Calculated properties

Q: What does DD-PBE0 on HSE06 geometries give for an interstitial As atom (As$_\text{i}$) in diamond cubic elemental silicon (charge 0, spin 1/2, about Cs symmetry, nucleus: Si with 4 Si at 2.31 to 2.36 Å, 3.77 Å from the atom with the most spin, mean of 2 alike)?
A: The net spin on the atom (in its Voronoi cell) is 0.019 electrons.